Calculated properties

Task: estimate the r2SCAN+rVV10 result for the reaction Al* + 3 F* + 2 Ga(NMe2)3(g) → AlF(NMe2)2(g) + 2 GaF(NMe2)2(g) at the added Al atom (originally bonded to 5 F) on AlF3/α-AlF3(01-12) with one AlF3 unit added (periodic surface cell, 1.92 nm² in area) (remark: this method missed its lab check on which materials etch).
Answer: net reaction energy per atom removed 4.05 eV